Sr3Ga2P4 (C2/c), electrons
functional: r2SCAN+SOC
Seebeck coefficient at 600 K and a carrier concentration of 1e+18 cm⁻³: -659 uV/K
Seebeck coefficient at 600 K and a carrier concentration of 1e+19 cm⁻³: -462 uV/K
Seebeck coefficient at 600 K and a carrier concentration of 1e+20 cm⁻³: -276 uV/K
Seebeck coefficient at 600 K and a carrier concentration of 1e+21 cm⁻³: -122 uV/K

SrAgScTe$_{3}$ (P2$_{1}$/m), n-type carriers
functional: r2SCAN+SOC
remark: The undoped crystal's own electrons and holes change the coefficient by 10 μV/K or more up to 10¹⁸ per cm³ at 600 K and up to 10¹⁹ at 900 K, and the second set's often at heavier doping and lower temperature too. Those values hang on the gap, and on giving electrons and holes the same relaxation time. r2SCAN usually makes a gap too narrow. HSE06 gives these bands a gap of 0.81 eV
Seebeck coefficient at 600 K and a carrier concentration of 1e+18 cm⁻³: -339 uV/K
Seebeck coefficient at 600 K and a carrier concentration of 1e+19 cm⁻³: -336 uV/K
Seebeck coefficient at 600 K and a carrier concentration of 1e+20 cm⁻³: -153 uV/K
Seebeck coefficient at 600 K and a carrier concentration of 1e+21 cm⁻³: -40 uV/K